W2Ag (P-3m1, no. 164), (11-20)-oriented surface, 4.6-Å-thick slab
functional: DFT-PBE
calculated E_gap: 0.00 eV

H16AsP3F4 (Cm)
functional: HSE06@PBE
calculated E_gap: 6.15 eV

tetragonal rutile tin(IV) oxide, (100)-oriented surface, 4.8-Å-thick slab
functional: HSE06@PBE
calculated E_gap: 3.22 eV
observed: bulk SnO2 (rutile, P42/mnm): band gap = 3.5 eV

Sc4SbAs3Se8Te4 (R3m, no. 160)
functional: r²SCAN+D3(BJ)
calculated E_gap: 0.48 eV